First-principles data

| Crystal | Functional | Distance to the closest Au atom at the transition state for the easiest surface hop [Å] | Vertical distance above the clean surface's outermost atom at the saddle of the minimum-barrier hop [Å] | Bader charge in the transition state (TS) of the easiest hop [e] | Absolute Hirshfeld spin moment of the adatom at the saddle point of the easiest hop [μ_B] |
|---|---|---|---|---|---|
| Co/Au(111) (single adatom, 3% biaxial tensile strain) | r2SCAN+rVV10 | 2.45 | 1.58 | 0.50 | 2.18 |